DFT results

| crystal | space group | case | functional | remark | result |
|---|---|---|---|---|---|
| B2 HfRh | - | crystal structure from r2SCAN | r²SCAN + spin-orbit coupling + Boltzmann transport with a constant mean free path | the same calculation in r2SCAN missed its lab check; the lattice has imaginary phonons at 295 K in one or more functionals | ordinary R_H (295 K, B → 0) -0.751 ×10⁻¹⁰ m³/C |
| Bi2Te3-type indium(III) telluride | - | crystal structure from r2SCAN | r²SCAN + Boltzmann transport with a constant relaxation time | this method missed its lab check on Hall coefficients for a constant mean free path; without dispersion, so weakly bound layers or chains may lie too far apart; so anisotropic that a polycrystal's value can lie far from the mean | weak-field ordinary Hall coefficient at 295 K with the magnetic field along the a axis -50.4 ×10⁻¹⁰ m³/C; ordinary Hall coefficient R_0 in the low-field limit (T = 295 K, H ∥ c, negative for electrons) -60.1 ×10⁻¹⁰ m³/C; ordinary Hall coefficient R_0 in the weak-field limit at 295 K, averaged over directions (negative for electron-like carriers) -53.6 ×10⁻¹⁰ m³/C |
| Au2Ca2Pb | P4/mbm | crystal structure from r2SCAN | HSE06 + Boltzmann transport with a constant mean free path | the same calculation in r2SCAN missed its lab check; the mean Hall coefficient's sign depends on the scattering that is assumed | weak-field ordinary Hall coefficient at 295 K with the magnetic field along the a axis -0.716 ×10⁻¹⁰ m³/C; ordinary Hall coefficient R_0 in the low-field limit (T = 295 K, H ∥ c, negative for electrons) -1.20 ×10⁻¹⁰ m³/C; ordinary Hall coefficient R_0 in the weak-field limit at 295 K, averaged over directions (negative for electron-like carriers) -0.879 ×10⁻¹⁰ m³/C |
| rocksalt tin arsenide | - | crystal structure from r2SCAN | HSE06 + Boltzmann transport with a constant relaxation time | the same calculation in r2SCAN missed its lab check on Hall coefficients for a constant mean free path | ordinary R_H (295 K, B → 0) -1.95 ×10⁻¹⁰ m³/C |
| LaIrSi3 | I4mm | r2SCAN structure | LAK + Boltzmann transport with a constant relaxation time | the same calculation in r2SCAN missed its lab check on Hall coefficients for a constant mean free path | weak-field ordinary Hall coefficient at 295 K with the magnetic field along the a axis 1.31 ×10⁻¹⁰ m³/C; ordinary Hall coefficient R_0 in the low-field limit (T = 295 K, H ∥ c, negative for electrons) 2.96 ×10⁻¹⁰ m³/C; ordinary Hall coefficient R_0 in the weak-field limit at 295 K, averaged over directions (negative for electron-like carriers) 1.86 ×10⁻¹⁰ m³/C |
| PdSbZr | Pnma | at the r2SCAN equilibrium geometry, lattice constants ordered b < a < c | PBEsol + Boltzmann transport with a constant relaxation time | the same calculation in r2SCAN missed its lab check on Hall coefficients for a constant mean free path | weak-field ordinary Hall coefficient at 295 K with the magnetic field along the a axis 11.5 ×10⁻¹⁰ m³/C; normal Hall coefficient at 295 K (low field along b, negative for n-type conduction) 1.63 ×10⁻¹⁰ m³/C; ordinary Hall coefficient R_0 in the low-field limit (T = 295 K, H ∥ c, negative for electrons) 6.20 ×10⁻¹⁰ m³/C; ordinary Hall coefficient R_0 in the weak-field limit at 295 K, averaged over directions (negative for electron-like carriers) 6.44 ×10⁻¹⁰ m³/C |
| Be12Co | I4/mmm | crystal structure from r2SCAN | LAK + Boltzmann transport with a constant relaxation time | the same calculation in r2SCAN missed its lab check on Hall coefficients for a constant mean free path | weak-field ordinary Hall coefficient at 295 K with the magnetic field along the a axis 7.12 ×10⁻¹⁰ m³/C; ordinary Hall coefficient R_0 in the low-field limit (T = 295 K, H ∥ c, negative for electrons) -1.01 ×10⁻¹⁰ m³/C; ordinary Hall coefficient R_0 in the weak-field limit at 295 K, averaged over directions (negative for electron-like carriers) 4.41 ×10⁻¹⁰ m³/C |
| magnesium silver antimonide | F-43m | - | PBEsol + Boltzmann transport with electron-phonon scattering | the same calculation in r2SCAN missed its lab check on Hall coefficients for a constant mean free path; without dispersion, so weakly bound layers or chains may lie too far apart; the functionals disagree on the Hall coefficient's sign | ordinary R_H (295 K, B → 0) 1.32 ×10⁻¹⁰ m³/C; phonon-limited Hall mobility μ_H at 295 K 5.7 cm2/V·s |